First-principles data

formula & case & method & remark & wave number within the harmonic approximation [cm⁻¹] \\
\hline
monoclinic HfO2 & silicon-tin pair (Si_Hf–Sn_Hf), charge +1, C1 symmetry, local vibrational mode: the 3rd highest of 3, mainly a stretch of O-Si & PBEsol at r2SCAN's lattice & its lab check passed, but had no case like this; may lie within the host's longitudinal optical band & 823 \\